Simulation summary

formula; case; method; remark; base-10 logarithm of the uptake rate on Ru(0001) relative to HfO2 at 150 °C; base-10 logarithm of the uptake rate on Ru(0001) relative to HfO2 at 250 °C; base-10 logarithm of the uptake rate on Ru(0001) relative to HfO2 at 350 °C
bare Ru(0001) as against amorphous HfO2 with 6.7 × 10¹⁴ OH/cm²; initial uptake of tetrakis(dimethylamido)hafnium with no inhibitor, 10 Pa precursor partial pressure; transition-state theory on r²SCAN+rVV10 (no better than guessing on published processes); "this method missed its lab check on sticking probabilities; first steps on ideal surfaces, not a film's selectivity; one patch of a glass that a learned potential made; this approach missed its lab check on selectivity; uptake on Ru(0001) may be too high"; 0.0; 0.0; 0.0